Calculated properties

| compound | space group | theory | remark | net magnetization [μB/atom] | experimental value |
|---|---|---|---|---|---|
| Sm5Tl2 | C2/c, no. 15 | r2SCAN | 4f moments left out | 0.00 | - |
| Ba16MoTe7O40 | P-1, no. 2 | r2SCANh | - | 0.00 | - |
| Y6Al3O | Cmc2_1, no. 36 | r2SCAN | the magnetic order is undecided | 0.07 | - |
| aluminium monoselenide | R3m, no. 160 | HSE06+D3 | - | 0.00 | - |
| Ca2TiO4 | P4_122, no. 91 | HSE06 | - | 0.00 | - |
| Sc2OsZn | Fm-3m, no. 225 | r2SCAN+rVV10 | - | 0.00 | - |
| rhombohedral BFO | R3c, no. 161 | r2SCAN+rVV10 | - | 0.00 | BiFeO3 (perovskite): saturation moment per atom = 0.01 μB (in a saturating field, 5 K, weak ferromagnetism of canted antiferromagnet, epitaxial film, SQUID magnetometry) |
| barium hypomanganate | R-3m, no. 166 | r2SCAN | - | 0.00 | - |
| CaYO2(O2) | Cm | r2SCAN+rVV10 | - | 0.00 | - |
| La2NiS | R-3m, no. 166 | r2SCAN+rVV10 | - | 0.00 | - |
| Ga4AsSe3 | I4/mmm, no. 139 | r2SCAN+rVV10 | - | 0.00 | - |
| Sr2SmNbO6 | P2_1/c, no. 14 | HSE06 | 4f moments left out | 0.00 | - |
| SrGeO3 | Pm-3m | r2SCAN | - | 0.00 | - |
| Zn5SeS4 | I-4m2, no. 119 | HSE06+D3 | - | 0.00 | - |
| Cs2GeO2 | P-1, no. 2 | r2SCAN+rVV10 | - | 0.00 | - |
| Ra3Al5 | P63/mmc | r2SCAN | - | 0.00 | - |
| MgZn3Te4 | P-43m, no. 215 | r2SCAN | - | 0.00 | - |
| YAsO3 | P2_1/m, no. 11 | r2SCAN | - | 0.00 | - |
| SrCa2Cu2 | Cmc2_1, no. 36 | r2SCAN | - | 0.00 | - |
| SrRh2Ga2 | Fddd, no. 70 | r2SCAN | - | 0.00 | - |
| V6SiSb | Pm-3, no. 200 | r2SCAN | - | 0.00 | - |
| Sr4Nb2O9 | P63/m | r2SCAN | - | 0.00 | - |
| Sc3Te2Se | C2/m, no. 12 | r2SCAN | - | 0.00 | - |
| thorium disilicide | I4_1/amd, no. 141 | r2SCAN | - | 0.00 | - |
| Tl6PbI8 | Fm-3m, no. 225 | r2SCAN+rVV10 | - | 0.00 | - |
| K2LiNbO4 | P2_1/c, no. 14 | HSE06 | - | 0.00 | - |
| Al2SeO6 | Pnnm | HSE06 | - | 0.00 | - |
| NbCd8Zn7Si16P32 | I-4, no. 82 | r2SCAN | - | 0.05 | - |
| B2 FeCo | - | r2SCAN | - | 2.41 | saturation moment per atom = 2.35 μB (CsCl type (B2), atomically ordered) |
| NbAl31Sb8As24 | R3m, no. 160 | r2SCAN+rVV10 | the magnetic order is undecided | 0.03 | - |
| PrTh | R-3m | r2SCAN | 4f moments left out | 0.00 | - |
| Ni47PdCu16 | I4/mmm, no. 139 | r2SCAN | the magnetic order is undecided | 0.41 | - |